Simulation summary

compound & symmetry & system & method & E$_f$ [eV/atom] \\
\hline
HfZn$_5$ & F-43m, No. 216 & nonmagnetic calculation & r2SCAN & 0.0 \\